First-principles data

La on Hf's site near the interface of monoclinic HfO2(001) on amorphous SiO2, depth 0.9 Å into m-HfO₂ measured from interface 2, 7 O neighbours / TASK (remark: one site in one model; shallow levels aren't counted) / stable charge state (E_F at VBM of monoclinic HfO₂) 1 e / stable charge state at E_F = E_CBM of monoclinic HfO₂ -1 e
surface-bound atomic fluorine on niobium (110), F coverage 1.6 atoms/nm², lowest-energy site / rev-vdW-DF2 / lowest of the three vibrational frequencies of F (host atoms fixed) 170 1/cm / F local vibrational mode (LVM) frequency, middle of three, host frozen 216 1/cm / highest of the three F normal-mode frequencies in a rigid host 338 1/cm